First-principles data

Compound	Symmetry	System	Functional	Remark	Result	expt.
PdHgF6	R-3	-	LDA+U	doubtful	harmonic average of the effective mass of holes over crystal directions 2.586 m_e	-
Al2S2Se	Imm2	on the lattice of Ga2S2Se	DFT-PBEsol	-	computed VBM–CBM gap 1.1 eV	-
NbAs	I41md	+1.8% shear strain between [100] and [001]	DFT (LDA)	-	energy difference ΔE with respect to the unstrained lattice 1.259 meV per atom; shearing stress 1.506 GPa	-
GaInS2	P3m1	-	HISS	-	computed VBM–CBM gap 2.4 eV	-
PdPtFeTa	I-4m2	-	EAM (force field)	doubtful: it relaxed to a cell whose proportions differ from the given one's by over 8%	softest optical mode frequency at q = 0 (negative if unstable) 125.9 cm⁻¹	-
rock-salt strontium monoselenide	Fm-3m	-	LDA+SOC	-	computed lowest direct band-gap energy E_dir 2.346 eV	smallest direct gap 4.47 eV (NaCl structure, 2 K, at X)
InAgAt4	I-4	-	PET-MAD-S 1.6 (machine-learned potential)	-	c44 8.11 GPa; Hill-averaged Poisson ratio 0.312; speed of sound (longitudinal, polycrystalline) 1.504 km s⁻¹; transverse wave speed cT in a polycrystalline solid 0.787 km s⁻¹; Debye temperature ΘD from the average sound velocity 75.08 K	-
Al3B2P3N2	R3m	-	MACE-MPA-0 (machine-learned potential)	without LO-TO splitting	top zone-centre optical mode 731 cm⁻¹	-